Calculations on monoclinic La₂Ru₂Al₂C in C2/m, #12 with HSE03 yield a calculated band gap of 0.00 eV. With DFT-LDA, we obtain for tetragonal NpAu₂Ge₂ in I4/mmm, #139 (under uniaxial strain of +0.75% in the [100] direction) (remark: not the ground state) a calculated band gap of 0.00 eV.